{"formula": "Tl2RuCl2Br4", "sg": "No. 12", "case": "under biaxial strain of -2.25% in the (010) plane", "xc": "SOGGA", "mean atomic volume [A^3/atom]": 25.9}
{"formula": "Y5Ti3N8", "sg": "No. 139", "case": "C2/m ordered phase, 58% dissimilar pairs", "xc": "PBEsol", "lowest zone-centre optic mode frequency (negative when imaginary) [1/cm]": -135.4}
{"formula": "BaMg2P2O8", "sg": "No. 147", "xc": "HSE06", "computed Eg^dir [eV]": 6.683}
{"formula": "CBrN", "sg": "No. 44", "xc": "rVV10", "computed Eg^dir [eV]": 4.571}